amorphous InGaZnO_x (In/Ga/Zn molar ratio 2/3/1), O atom (bonded to 1 In and 3 Ga; to 3 Ga without the defect; 3.44 Å from the defect) at an O vacancy (charge +2; the missing O was bonded to 2 In and 2 Zn; nearest metals In at 1.8 Å, Zn at 2.0 Å, Zn at 2.3 Å, In at 3.0 Å and Ga at 3.3 Å) by HSE06 on r2SCAN geometries (remark: such values missed their lab check; a learned potential made the glass) -> C_Q(¹⁷O) 2.98 MHz
Sn in I41/amd, A5 (β-Sn) structure, shear system (010)[100], other stress components free to relax by PBEsol (remark: the same calculation in r2SCAN missed its lab check; the structure may change to another form before the highest stress) -> ideal shear strength (ISS) taken as the first peak in true stress 2.00 GPa